Q: What does r²SCAN give for a Ga dangling bond (backed by two As and one O) with Mg in place of the Ga near the interface of Al2O3 on Ga-terminated GaAs(001) (d = 0.7 Å into GaAs, measured from interface 1 (Al₂O₃ on the upper, cation-terminated (001) face of GaAs)) (remark: one site in one model; the defect moves or rebonds away from this site; not checked against measurements)?
A: The passivation reaction energy (negative if exothermic) exchanging atoms with hcp Mg and α-Ga (Fermi level at mid-gap of GaAs) is -1.97 eV.